Computed values

Within r²SCAN, Zn₆PtIr₂ [P6/mmm, #191] is found to have a closest Zn–Zn contact distance of 2.36 Å, a closest Ir–Ir contact distance of 2.75 Å and a closest Pt–Pt contact distance of 2.75 Å.

ZrLaGe [P4/nmm, #129] was studied in r²SCAN, where its minimum zirconium–germanium bond distance d_min equals 2.91 Å and its minimum lanthanum–germanium bond distance d_min equals 3.21 Å.

Within r²SCAN, In₄Zr₅Mg [P4/mmm, #123] is found to have a minimum zirconium–indium bond distance d_min of 3.12 Å, a closest In–In contact distance of 3.14 Å, a closest Mg–Mg contact distance of 3.14 Å and a closest Zr–Zr contact distance of 3.14 Å.

CrIn₂F₈ [C2/m, #12] was studied in r2SCAN+U, where its minimum chromium–fluorine bond distance d_min equals 1.94 Å and its minimum indium–fluorine bond distance d_min equals 2.05 Å.

Within r²SCAN, ReP₄ (rhenium tetraphosphide) [Pbca, #61] is found to have a closest P–P contact distance of 2.18 Å and a minimum rhenium–phosphorus bond distance d_min of 2.35 Å.

Fr₂O₂F₆ [P1, #1] was studied in r²SCAN, where its closest O–O contact distance equals 1.16 Å, its closest F–F contact distance equals 1.66 Å, its minimum oxygen–fluorine bond distance d_min equals 1.70 Å and its minimum francium–fluorine bond distance d_min equals 3.01 Å.

Within r²SCAN, Pb₃Ba₉N₂ [P3̄m1, #164] is found to have a minimum barium–nitrogen bond distance d_min of 2.54 Å and a minimum barium–lead bond distance d_min of 3.93 Å.

ZnSr₃Ba₆ [P2₁/m, #11] was studied in r²SCAN, where its minimum strontium–zinc bond distance d_min equals 3.42 Å, its minimum barium–zinc bond distance d_min equals 3.51 Å, its minimum barium–strontium bond distance d_min equals 4.01 Å and its closest Ba–Ba contact distance equals 4.15 Å.

HfAg₂Rb₂Te₄ [C222, #21] was studied in r2SCAN+rVV10, where its minimum hafnium–tellurium bond distance d_min equals 2.74 Å, its minimum silver–tellurium bond distance d_min equals 2.81 Å and its minimum rubidium–tellurium bond distance d_min equals 3.79 Å.

Within r2SCAN+rVV10, PaCeTe₄ [Imm2, #44] is found to have a minimum protactinium–tellurium bond distance d_min of 3.08 Å, a closest Te–Te contact distance of 3.08 Å and a minimum cerium–tellurium bond distance d_min of 3.17 Å.

Fe₆V₅Ti [Cmmm, #65] was studied in r²SCAN, where its minimum vanadium–iron bond distance d_min equals 2.52 Å and its minimum titanium–iron bond distance d_min equals 2.57 Å.

Within r2SCAN+U, CrPO₅H [P1̄, #2] is found to have a minimum hydrogen–oxygen bond distance d_min of 0.98 Å, a minimum phosphorus–oxygen bond distance d_min of 1.52 Å and a minimum chromium–oxygen bond distance d_min of 1.86 Å.